DFT results

Crystal	Case	Method	Remark	Hf 4f7/2 relative binding energy (substrate line set to zero) [eV]	ΔBE_initial(Hf 4f7/2) vs. substrate peak [eV]	Relaxation contribution to the Hf 4f7/2 chemical shift with respect to the substrate peak [eV]
clean m-HfO2(-111)	surface Hf atom (bonded to 6 O, and to Cl of the adsorbate; 1.3 Å below the adsorbate-free surface's top heavy atom; one of 2 alike) beside intact adsorbed MoOCl4, areal coverage of 0.76 per square nanometer	r2SCAN ΔSCF on r2SCAN+rVV10 geometries	its lab check passed, but had no case like this; less sure for a transition metal in a compound	0.06	0.06	0.00